When Cs₃SbSe₃ [P2₁3] is calculated with r²SCAN+rVV10 shifted to the HSE06 gap, the n(0) is 2.08, the high-frequency dielectric constant ε∞ is 4.32, the real part of the complex refractive index at 589 nm is 2.21, the Abbe number Vd is 9.1, the direct absorption onset at α = 1 μm⁻¹ is 3.10 eV and the calculated absorption onset relative to the band gap is 0.01 eV.
We ran r²SCAN+rVV10 shifted to the HSE06 gap on C10H13NO2S [P-1] and found that its n(0) is 1.71, its high-frequency dielectric constant ε∞ is 2.93, its real part of the complex refractive index at 589 nm is 1.75, its long-wavelength birefringence is 0.219, its Δn(589 nm) is 0.250 and its Abbe number Vd is 29.
When WO₃ [P4̄2₁m] is calculated with r²SCAN shifted to the HSE06 gap, the n(0) is 2.25, the high-frequency dielectric constant ε∞ is 5.05, the real part of the complex refractive index at 589 nm is 2.36, the long-wavelength birefringence is 0.067, the Δn(589 nm) is 0.098 and the direct absorption onset at α = 1 μm⁻¹ is 3.67 eV. In experiments on WO3 (P21/c), the refractive index is 2.5 (single crystal, 298 K, mean of principal indices, modified Chaulnes method), the electronic permittivity is 5 (300 K) and the size of the birefringence is 0.42 (single crystal, 298 K, maximum birefringence, modified Chaulnes method).
We ran r²SCAN shifted to the HSE06 gap on PaS₂O₈F [P3̄m1] and found that its n(0) is 1.91, its high-frequency dielectric constant ε∞ is 3.66, its real part of the complex refractive index at 589 nm is 1.98, its long-wavelength birefringence is 0.095, its Δn(589 nm) is 0.123 and its Abbe number Vd is 15.